At the DD-PBE0 on HSE06 geometries level, W on Si's site in diamond cubic Si [Fd-3m] (charge 0, spin 1, about Td symmetry, nucleus: W with 4 Si at 2.44 to 2.45 Å, part of the defect and with the most spin) (remark: transition-metal guests' couplings missed their lab check; the orbital term is left out, and may be large; the isotropic part lacks core polarization) shows a b(¹⁸³W) (hyperfine tensor with A∥ = a + 2b) of 0.00 MHz. According to PBEsol on HSE06 geometries, interstitial W in monoclinic HfO2 [P21/c] (charge +3, spin 1/2, about C1 symmetry, nucleus: W with 7 O at 2.03 to 2.28 Å and 1 Hf at 2.52 Å, part of the defect and with the most spin) (remark: transition-metal guests' couplings missed their lab check; the orbital term is left out, and may be large; the isotropic part lacks core polarization) has a b(¹⁸³W) (hyperfine tensor with A∥ = a + 2b) of 28.5 MHz. At the r2SCAN on HSE06 geometries level, the point defect W$_{\mathrm{i}}$ in wurtzite gallium mononitride [P6$_{3}$mc] (charge +3, spin 1/2, about Cs symmetry, nucleus: W with 5 N at 1.97 to 2.49 Å and 1 Ga at 2.40 Å, part of the defect and with the most spin) (remark: transition-metal guests' couplings missed their lab check; the orbital term is left out, and may be large; the isotropic part lacks core polarization; in a test radical the isotropic part was over 25% off the all-electron value) shows a b(¹⁸³W) (hyperfine tensor with A∥ = a + 2b) of -25.6 MHz. At the PBEsol on HSE06 geometries level, a nearest-neighbor W$_{\mathrm{In}}$–V$_{\mathrm{Ga}}$ pair in monoclinic InGaZnO$_{4}$ (indium gallium zinc oxide) [P2/m] (Ga and Zn ordered in rows, charge +2, spin 1, on the In site with 6 O at a mean 2.19 Å, about C1 symmetry, nucleus: W with 7 O at 1.79 to 2.44 Å, part of the defect, 4.5 Å from the atom with the most spin) (remark: transition-metal guests' couplings missed their lab check; the isotropic part lacks core polarization) shows a b(¹⁸³W) (hyperfine tensor with A∥ = a + 2b) of 0.02 MHz. According to HSE06, the point defect W$_{\mathrm{Ti}}$ in rutile titanium(IV) oxide [P4$_{2}$/mnm] (charge +1, spin 1/2, about D2h symmetry, nucleus: W with 6 O at 1.91 to 1.98 Å, part of the defect and with the most spin) (remark: transition-metal guests' couplings missed their lab check; the orbital term is left out, and may be large; the isotropic part lacks core polarization; in a test radical the isotropic part was over 25% off the all-electron value) has a b(¹⁸³W) (hyperfine tensor with A∥ = a + 2b) of -30.2 MHz. According to r2SCAN on HSE06 geometries, W on Si's site in 4H-SiC [P63mc] (4H polytype, charge 0, spin 1, on the quasi-cubic site of Si, about C3v symmetry, nucleus: W with 4 C at 2.02 to 2.07 Å, part of the defect and with the most spin) (remark: transition-metal guests' couplings missed their lab check; the orbital term is left out, and may be large; the isotropic part lacks core polarization; in a test radical the isotropic part was over 25% off the all-electron value) has a b(¹⁸³W) (hyperfine tensor with A∥ = a + 2b) of 3.69 MHz.